Simulation summary

rigid-ion Morse (force field) run on strontium oxide [P63/mmc] finished: elastic constant C44 = 38.25 GPa, Poisson's ratio (Hill average) = 0.279, longitudinal speed of sound in a polycrystal = 4.976 km/s, transverse speed of sound in a polycrystal = 2.756 km/s, elastic Debye temperature = 354.4 K; vs observed: SrO (Fm-3m): longitudinal speed of sound = 5.761 km/s (240 K, Hill average of single-crystal elastic constants); SrO (phase not stated): Poisson's ratio = 0.208 (80 K, Hill average of single-crystal elastic constants); SrO (rock salt, Fm-3m): transverse speed of sound = 3.43 km/s (single crystal, 300 K, Hill average from single-crystal constants, ultrasonic pulse), Debye temperature = 438.1 K (298 K, from elastic constants, Hill average of single-crystal elastic constants, ultrasonic pulse)
r²SCAN run on ordered Ta0.5Nb0.5B2 [P6/mmm], 1:1 superlattice finished: elastic constant C44 = 223.8 GPa, Poisson's ratio (Hill average) = 0.220, longitudinal speed of sound in a polycrystal = 7.834 km/s, transverse speed of sound in a polycrystal = 4.696 km/s, elastic Debye temperature = 738.9 K
PET-OMat-S+D3(BJ) (machine-learned potential) run on beryllium aluminum telluride BeAl2Te4 [I-4] finished: elastic constant C44 = 34.30 GPa, Poisson's ratio (Hill average) = 0.232, longitudinal speed of sound in a polycrystal = 3.915 km/s, transverse speed of sound in a polycrystal = 2.312 km/s, elastic Debye temperature = 251.4 K
MACE-MPA-0 (machine-learned potential) run on Hf-Mn-In-Bi compound Hf6MnInBi [P-6] finished: elastic constant C44 = 71.31 GPa, highest zone-centre vibration of the computed cell = 229.2 cm⁻¹, Poisson's ratio (Hill average) = 0.315, longitudinal speed of sound in a polycrystal = 3.679 km/s, transverse speed of sound in a polycrystal = 1.913 km/s, elastic Debye temperature = 229.9 K
PET-OMAD-S (machine-learned potential) run on HfNbCSe [P-6m2] finished: elastic constant C44 = 127.3 GPa, highest zone-centre vibration of the computed cell = 599.3 cm⁻¹, Poisson's ratio (Hill average) = 0.252, longitudinal speed of sound in a polycrystal = 5.514 km/s, transverse speed of sound in a polycrystal = 3.176 km/s, elastic Debye temperature = 427.2 K
MACE-MPA-0 (machine-learned potential) run on Ca-Co-Ir-Pb compound Ca4Co3Ir3Pb2 [R-3m], 1:1 superlattice finished: elastic constant C44 = 30.48 GPa, Poisson's ratio (Hill average) = 0.335, longitudinal speed of sound in a polycrystal = 3.803 km/s, transverse speed of sound in a polycrystal = 1.895 km/s, elastic Debye temperature = 235.3 K
GGA-PBEsol run on Sr-Pb compound SrPb2 [P-3m1] finished: elastic constant C44 = 22.34 GPa, Poisson's ratio (Hill average) = 0.311, longitudinal speed of sound in a polycrystal = 2.542 km/s, transverse speed of sound in a polycrystal = 1.331 km/s, elastic Debye temperature = 137.1 K
PET-OMat-S (machine-learned potential) run on vanadium cobalt silicide VCoSi [P63/mmc] finished: elastic constant C44 = 41.72 GPa, highest zone-centre vibration of the computed cell = 374.3 cm⁻¹, Poisson's ratio (Hill average) = 0.360, longitudinal speed of sound in a polycrystal = 6.608 km/s, transverse speed of sound in a polycrystal = 3.093 km/s, elastic Debye temperature = 455.0 K
SevenNet-0 (machine-learned potential) run on Ca4LaLuGe2N2 [P4/mmm], 1 + 1 superlattice finished: elastic constant C44 = 37.60 GPa, Poisson's ratio (Hill average) = 0.266, longitudinal speed of sound in a polycrystal = 4.885 km/s, transverse speed of sound in a polycrystal = 2.760 km/s, elastic Debye temperature = 325.4 K
MACE-MPA-0 (machine-learned potential) run on tantalum manganese phosphide Ta4MnP [P4/mcc] finished: elastic constant C44 = 89.41 GPa, highest zone-centre vibration of the computed cell = 269.8 cm⁻¹, Poisson's ratio (Hill average) = 0.349, longitudinal speed of sound in a polycrystal = 5.342 km/s, transverse speed of sound in a polycrystal = 2.572 km/s, elastic Debye temperature = 342.6 K
PET-OMat-S (machine-learned potential) run on ZrIr2Cu [P4/mmm] finished: elastic constant C44 = 112.1 GPa, Poisson's ratio (Hill average) = 0.301, longitudinal speed of sound in a polycrystal = 4.825 km/s, transverse speed of sound in a polycrystal = 2.574 km/s, elastic Debye temperature = 344.9 K
MACE-MPA-0 (machine-learned potential) run on strontium tin oxide Sr6Sn2O [P-3m1] finished: elastic constant C44 = 13.06 GPa, highest zone-centre vibration of the computed cell = 215.2 cm⁻¹, Poisson's ratio (Hill average) = 0.235, longitudinal speed of sound in a polycrystal = 3.469 km/s, transverse speed of sound in a polycrystal = 2.041 km/s, elastic Debye temperature = 212.8 K
PET-OMAD-S+D3(BJ) (machine-learned potential) run on cesium barium antimonide CsBaSb [P63/mmc] finished: elastic constant C44 = 22.55 GPa, highest zone-centre vibration of the computed cell = 110.4 cm⁻¹, Poisson's ratio (Hill average) = 0.167, longitudinal speed of sound in a polycrystal = 2.998 km/s, transverse speed of sound in a polycrystal = 1.897 km/s, elastic Debye temperature = 185.0 K
PET-OMat-S (machine-learned potential) run on Ir-Ga-Sn-Pb compound Ir4GaSn2Pb [P-6m2], 1:1 superlattice finished: elastic constant C44 = 84.18 GPa, Poisson's ratio (Hill average) = 0.350, longitudinal speed of sound in a polycrystal = 3.938 km/s, transverse speed of sound in a polycrystal = 1.891 km/s, elastic Debye temperature = 234.6 K
Stillinger-Weber (force field) run on Hg2Cd2S2TeSe [R3m], 1 + 1 superlattice finished: elastic constant C44 = 22.10 GPa, highest zone-centre vibration of the computed cell = 353.7 cm⁻¹, Poisson's ratio (Hill average) = 0.309, longitudinal speed of sound in a polycrystal = 3.563 km/s, transverse speed of sound in a polycrystal = 1.872 km/s, elastic Debye temperature = 205.8 K
DFT-LDA run on Mg2Cd2CoCu3 [P4/mmm], 2 + 2 superlattice (remark: doubtful) finished: elastic constant C44 = 80.69 GPa, magnetocrystalline anisotropy (positive for an easy axis) = 0.005 meV/atom, magnetocrystalline anisotropy per volume (positive for an easy axis) = 0.062 MJ/m³, orbital moment of the most magnetic element = 0.083 μB, Poisson's ratio (Hill average) = 0.353, longitudinal speed of sound in a polycrystal = 4.477 km/s